Hf3NiCu2Zn3 (P-62m) by r2SCAN meta-GGA => mean Hf Bader volume 14.4 Å³, mean Ni Bader volume 15.1 Å³, mean Cu Bader volume 17.6 Å³, mean Zn Bader volume 15.2 Å³